At the DFT-r2SCAN level, tetragonal CaPtGe3 (I4mm, no. 107) shows a net magnetization of 0.00 μB/atom.
According to r2SCAN+U, tetragonal LiTiVO4 (P43, no. 78) has a net magnetization of 0.00 μB/atom.
According to DFT-r2SCAN, tetragonal Ta4Tc (I4/m, no. 87) has a net magnetization of 0.00 μB/atom.
According to DFT-r2SCAN, cubic ScHf6N8 (Fm-3m, no. 225) has a net magnetization of 0.00 μB/atom.
At the DFT-HSE06 level, cubic Ca3BiI3 (Pm-3m, no. 221) shows a net magnetization of 0.00 μB/atom.
At the DFT-r2SCAN level, tetragonal Ho5BeS4 (I4/m, no. 87) (remark: 4f moments left out) shows a net magnetization of 0.00 μB/atom.
According to optB86b-vdW, orthorhombic Ho3SnTe2 (Immm, no. 71) (remark: 4f moments left out) has a net magnetization of 0.00 μB/atom.
At the DFT-r2SCAN level, orthorhombic LiSrTa2O6F (Imma, no. 74) shows a net magnetization of 0.00 μB/atom.
At the DFT-HSE06 level, zincospiroffite (Zn2Te3O8) shows a net magnetization of 0.00 μB/atom.
According to r2SCAN+rVV10, tetragonal HgCdTe2 (P-4m2, no. 115) has a net magnetization of 0.00 μB/atom.
According to DFT-r2SCAN, orthorhombic Sr2Y2O5 (Pbam, no. 55) has a net magnetization of 0.00 μB/atom.
At the DFT-r2SCAN level, CaTaB4 (Pbam) shows a net magnetization of 0.00 μB/atom.
According to DFT-HSE06, cubic pyrochlore Bi2Ti2O7 has a net magnetization of 0.00 μB/atom.
According to DFT-r2SCAN, monoclinic Ag2CdSiTeSe3 (Cm, no. 8) has a net magnetization of 0.00 μB/atom.
According to DFT-r2SCAN, orthorhombic NbW (Cmmm, no. 65) has a net magnetization of 0.00 μB/atom.
At the r2SCAN+rVV10 level, BiSb2S3 (P-3m1) shows a net magnetization of 0.00 μB/atom.